Ga3Al2As4Sb [R3m], (11-20) slab, film 6.1 angstroms in thickness; vdW-DF-cx (remark: doubtful: it includes the strain energy of another functional's geometry); specific surface energy 0.79 J m⁻²
B27 titanium monosilicide, (010) slab, film 9.1 angstroms in thickness; PBEsol; specific surface energy 2.18 J m⁻²
ordered W0.5Mo0.5 [Imma], (001) slab, film 4.4 angstroms in thickness; MACE-MPA-0 (machine-learned potential); specific surface energy 2.83 J m⁻²
FeCoNi intermetallic [I4mm], (110) slab, film 6.9 angstroms in thickness; SevenNet-0 (machine-learned potential); specific surface energy 1.90 J m⁻²
PtNiGa2 intermetallic [P4/mmm], (110) slab, film 4.2 angstroms in thickness; LDA (remark: doubtful: it includes the strain energy of another functional's geometry); specific surface energy 1.36 J m⁻²
Ga3AlAs2P2 [Cm], (010) slab, film 9.8 angstroms in thickness; SevenNet-l3i5+D3(BJ) (machine-learned potential); specific surface energy 0.96 J m⁻²
alpha-zirconium [P63/mmc], (0001) slab, film 7.7 angstroms in thickness; PBEsol; specific surface energy 1.76 J m⁻²; vs observed: Zr (α (hcp), P63/mmc): mean surface energy = 1.9 J/m²
Ni [Fm-3m], (001) surface, 13.9 Å film; PBEsol; specific surface energy 2.65 J m⁻²; vs observed: Ni (Fm-3m): mean surface energy = 1.94 J/m² (at melting point, in vacuum, zero creep)
CrN [P-6m2], (11-20) surface, 8.0 Å film; SevenNet-0 (machine-learned potential); specific surface energy 1.40 J m⁻²
monoclinic aluminium niobate, (100) slab, film 17.4 angstroms in thickness; PBEsol; specific surface energy 1.49 J m⁻²
indium monotelluride (InTe) [P63/mmc], (10-10) slab, film 3.7 angstroms in thickness; PBE; specific surface energy 0.26 J m⁻²
Li2TaNbN4 [C2/m], (010) surface, 6.1 Å film; WC (remark: doubtful: it includes the strain energy of another functional's geometry); specific surface energy 1.96 J m⁻²
Cu2As [P4/nmm], (100) surface, 3.7 Å film; PET-OMat-S (machine-learned potential); specific surface energy 0.74 J m⁻²
RuIr intermetallic [R-3m], (11-20) slab, film 6.8 angstroms in thickness; PBEsol (remark: doubtful: it includes the strain energy of another functional's geometry); specific surface energy 3.39 J m⁻²
tetrapalladium sulfide (Pd4S) [P-421c], (100) slab, film 10.4 angstroms in thickness; PBE; specific surface energy 1.25 J m⁻²
PtNi2 [P21/m], (010) surface, 4.0 Å film; MEAM (force field); specific surface energy 1.87 J m⁻²